Simulation summary

At the r2SCAN level, In₂AlN₂ in R3̄m, #166 shows a volume per atom of 15.9 A^3/atom.

According to HSE06 with spin-orbit coupling, LiTl₂CuSiTe₄ in Cm, #8 has a computed Eg of 0.87 eV.